amorphous phase of Si4O5N2, reaction Si-O + NH3 → Si-NH2 + H-O of one molecule with one Si-O bond, scissile bond of 1.65 Å chosen to give a low-energy transition structure, attacked Si center bearing 2 O and 2 N, departing O 2-fold coordinated by Si with a bond angle of 91° by PBE0-D3(BJ) on r²SCAN+rVV10 geometries (remark: not checked against measurements; a learned potential made the glass) → energy of the molecule beside the bond before it reacts (relative to the free gas and the empty glass) -0.47 eV
clean Ir(111), Mo atom (bonded to 6 F, and to Ir of the surface) of intact adsorbed MoF6, coverage 0.98 × 10¹⁴ cm⁻² by RPBE ΔSCF on r²SCAN+rVV10 geometries (remark: not checked against measurements; partly dissociated, with a bond stretched by over 18%; less sure for a transition metal in a compound) → core-level Mo 3d5/2 binding-energy shift (relative to Mo bonded to 6 F in gaseous MoF6, after adding the adsorbate-free surface's work function) -6.93 eV
Ga–As bond cleavage in Ga(OH)2(H2O)-AsH2 (a cluster model of GaAs) by HF in aqueous solution, 3 additional explicit water molecules, 1 M etchant, pathway in which the metal first binds the incoming group by LC-ωPBE-D3(BJ)/SMD//B3LYP-D4 (remark: this method missed its lab check; the metal has fewer neighbors than in many solids, so may react far more easily than its film; the metal may hold too few waters; ωB97M-V's barriers on metals are below measured ones) → Gibbs energy barrier at 25 °C (largest rise from the reactants or any minimum reached first) 66.5 kJ/mol, log10 of the Eyring rate per bond in s⁻¹ (25 °C, 1 mol/L of etchant) 1.1
reactant complex of the gas-phase reaction HfCpCl3 + SiH3NHSiH3 → Hf(N(SiH3)2)Cl3 + CpH, singlet; second reactant: a molecular model of an imide bridge; surface modeled: silicon nitride by ωB97X-D3(BJ) → entropy at 298 K and 1 bar relative to the separated reactants -222.7 J/(mol K), Hf-Si distance (additional bond between the two reactants) 3.02 Å, Hf-Si Mayer bond order (additional bond between the two reactants) 0.18, Hf-H distance (additional bond between the two reactants) 2.44 Å, Hf-H Mayer bond order (additional bond between the two reactants) 0.13, total Hirshfeld charge on the first reactant's atoms -0.14 e
hydrogen-terminated germanium (100)-(2×1) with one hydrogen atom at each end of every dimer, band of the Ge-H stretch of GeH bonded to three Ge (8 modes per cell), slab model with a cell area of 1.3 nm² by r²SCAN+rVV10 (remark: not checked against measurements; this method's intensities are noisy on Si and Ge, and weak ones by twofold or more) → infrared intensity (per cell, field normal to the surface) 240 km/mol
amorphous 3:2:1 indium-gallium-zinc oxide, In atom (bonded to 5 O; 2.63 Å from the defect) at an O vacancy (charge +2; the missing O was bonded to 4 In; nearest metals In at 2.4 Å, In at 2.6 Å, In at 2.6 Å, In at 2.7 Å and Ga at 3.8 Å) by LAK on r²SCAN geometries (remark: such values missed their lab check, which had only other elements; a learned potential made the glass) → quadrupole coupling C_Q of ¹¹⁵In -332 MHz
single N-for-O substitution in an amorphous oxide with cation composition In:Ga:Zn = 2:2:1, EF = E_CBM, chemical potentials from ½N2 and ½O2, O site with bonds of 1.93 Å to Ga, 2.09 and 2.15 Å to In and 2.15 Å to Zn before substitution by HISS (remark: a learned potential made the glass; not checked against measurements, and a related check on crystals missed; one site in one model) → formation energy (charge +1) 6.27 eV, formation energy (charge -1) 3.97 eV
asymmetric 43.1° grain boundary (3 -15 5)/(13 -9 3) (Σ37) in fcc Rh by r2SCAN → radius of the largest interstitial hole, to the nearest nucleus 2.22 Å
polar o-phase (Pca21) ZrO2 (010) film with 6 layers of metal ions and vacuum on both sides, c-axis polarization, 4 H2O added to each side of the slab, in-plane cell area 27 Å² by one-shot HSE06 on r²SCAN+rVV10 orbitals and geometries (remark: not checked against measurements; some molecules are loosely bound and turn easily; sensitive to the arrangement of H; the k-mesh can miss a band edge) → electron affinity (from the bulk band edge, face with the higher vacuum level) 2.87 eV, electron affinity (from the bulk band edge, face with the lower vacuum level) 1.42 eV
cyclic CH2CHCHCHCHCH adsorbed on Si-terminated Mo3Si(110) by r²SCAN+rVV10//rev-vdW-DF2 (remark: the same calculation in rev-vdW-DF2 missed its lab check) → formation energy (against CH4(g) and H2(g)) 6.13 eV
gaseous TaOCl, name: chlorooxotantalum by ωB97M-V without VV10//ωB97X-D3(BJ) (remark: not checked against measurements; a ground state's spin is unsure; spin-contaminated; lacks the spin-orbit correction) → mean static electronic polarizability 10.9 Å³
gaseous Ir(Me-amd)(C2H4), name: (N,N'-dimethylacetamidinato)(ethylene)iridium by binary-encounter-Bethe (BEB) theory on Hartree-Fock orbitals with an ωB97M-V threshold (remark: not checked against measurements; Hartree-Fock's electronic state may differ from DFT's) → electron-impact ionization rate coefficient (Maxwellian electrons, kT = 2 eV) 1.8e-15 m³/s, electron-impact ionization rate coefficient (Maxwellian electrons, kT = 3 eV) 9.4e-15 m³/s, electron-impact ionization rate coefficient (Maxwellian electrons, kT = 5 eV) 4.6e-14 m³/s, electron-impact ionization rate coefficient (Maxwellian electrons, kT = 10 eV) 2e-13 m³/s
pristine (010) facet of Pnma NiSi (smallest lattice constant b), surface Ni atom (bonded to 5 Si, and to Hf of the adsorbate; 0.2 Å below the adsorbate-free surface's top heavy atom) beside intact adsorbed HfCl4, coverage 0.89 × 10¹⁴ cm⁻² by r²SCAN ΔSCF on r²SCAN+rVV10 geometries (remark: its lab check passed, but had no case like this; the thin slab distorts; the surface is metastable, as it has a lower form; its calibration, in a metal, may not carry over) → core-level Ni 2p3/2 binding energy (from the Fermi level, calibrated to one measured line) 853.87 eV
Pca2₁ Hf0.5Zr0.5O2 with 6.25% Gd on cation sites, compensated by vacancies on 1.56% of O sites, (001) layer under equibiaxial strain of -1%, one Hf15Zr15Gd2O63 special quasi-random cell, domain-wall-free polarization reversal through the tetragonal phase by r²SCAN+rVV10 (remark: not checked against measurements) → switching barrier 47.8 meV per formula unit, energy of the reversed state relative to the start, with the dopants left in place 23.0 meV per formula unit, spontaneous polarization (half the charge switched along c) 51.3 μC/cm²
Nb at the Σ5 (210)[001] symmetric tilt grain boundary in bcc Mo, one solute atom per 0.89 nm² by RPBE (remark: only its sign in r2SCAN was checked against measurements) → Rice-Wang change in the work of separation per solute atom (negative if embrittling) (solute at its most stable site on either fracture surface) 0.01 eV
freestanding (101)-oriented rutile TiO2 (P42/mnm) film 6 cation layers thick, biaxial strain ε = +2%, bare surfaces by one-shot HSE06 on r²SCAN+rVV10 orbitals and geometries (remark: not checked against measurements; one-shot gaps come out too wide in this compound; the k-mesh can miss a band edge) → electron affinity (from the bulk band edge, mean of both faces) 3.67 eV
O-vacancy defect near the interface of an amorphous HfO2 film on amorphous Al2O3, 1.9 Å into the amorphous Al2O3 from interface 1, total charge +1, reaction: H in the O vacancy → the vacancy + H on a nearby anion by r2SCAN (remark: one path at one site in one model; only H's modes are counted; not checked against measurements) → zero-point correction to the forward barrier (with hydrogen) -0.076 eV, zero-point correction to the forward barrier (with deuterium) -0.054 eV, zero-point correction to the reverse barrier (with hydrogen) -0.157 eV, zero-point correction to the reverse barrier (with deuterium) -0.111 eV, zero-point correction to the reaction energy (with hydrogen) 0.080 eV, zero-point correction to the reaction energy (with deuterium) 0.057 eV
monoclinic Ga2O3 (space group C2/m, No. 12), β-Ga2O3 type, a > c > b, monoclinic angle 104°, pure shear stress on the (100) plane in the [011] direction by r2SCAN → lowest phonon frequency (over a small supercell's wavevectors without the translations, negative if imaginary, at 21% shear strain) 2.73 THz
electron-attachment-induced PF3 loss from gas-phase Cr(PF3)3 giving Cr(PF3)2⁻ by ωB97M-V//ωB97X-D3(BJ) (remark: not checked against measurements; a ground state's spin is unsure) → thermochemical threshold energy at 0 K -0.38 eV
CH2N on the Si/Ti-terminated C54 TiSi2(131) surface (a < b < c setting) by optB88-vdW//rev-vdW-DF2 (remark: the same calculation in rev-vdW-DF2 missed its lab check) → formation energy (against CH4(g), NH3(g) and H2(g)) 0.07 eV
a-InGaZnO4 cooled at a rate of 270 × 10¹² K/s, O atom (bonded to 2 In and 1 Ga; to 3 In without the defect; 3.06 Å from the defect) at an O vacancy holding one H (charge -1; as H on metal; the missing O was bonded to 2 In, 1 Ga and 1 Zn; nearest metals Ga at 1.8 Å, Zn at 1.9 Å, In at 2.3 Å, In at 3.5 Å and In at 3.6 Å) by HSE06 on r²SCAN geometries (remark: such values missed their lab check; a learned potential made the glass; metals trap two of the electrons, and in HSE06 such forms are almost never as stable as charge +1; includes a lasting rearrangement of the glass) → quadrupole coupling C_Q of ¹⁷O 3.78 MHz
gas-phase reaction Zr(NEtMe)4 → Zr(NEtMe)3 + NEtMe by ωB97M(2)//PBE0-D3(BJ) (remark: not checked against measurements) → bond dissociation enthalpy at 298 K 375.2 kJ/mol
clean Cu(111), reaction Hf(NEtMe)4 → C12H31HfN4* + H* (by C-H scission; Hf(NEtMe)4 = tetrakis(ethylmethylamido)hafnium) at a full inhibitor layer of butanethiol (bound by BuSH → C4H9S* + ½ H2; 6.1 per nm²), less one molecule per cell,, surface cell area 1.48 nm², p = 10 Pa by transition-state theory on optB88-vdW//r²SCAN+rVV10 (remark: not checked against measurements; a surface atom is drawn up, over an unknown barrier; an unconfirmed saddle; assumes that the H is carried off; with estimated vibrations) → log10 of the net rate per site in s⁻¹, ignoring competing reactions (150 °C) -18.7, log10 of the net rate per site in s⁻¹, ignoring competing reactions (250 °C) -15.9, log10 of the net rate per site in s⁻¹, ignoring competing reactions (350 °C) -14.0
•C≡C3 dangling-bond defect centered on a top-layer Si site near the SiO2/4H-SiC{0001} interface (model 4), 0.9 Å into the 4H-SiC from interface 1, the Si face, (0001), of 4H-SiC against SiO2, total charge 0, reaction: C• + H2O → C-OH + H by r²SCAN+rVV10 (remark: one path at one site in one model; not checked against measurements) → energy of the initial state relative to the neutral dangling bond alone and H2O in the gas -0.31 eV, energy of the transition state relative to the neutral dangling bond alone and H2O in the gas 1.92 eV, energy of the final state relative to the neutral dangling bond alone and H2O in the gas 1.21 eV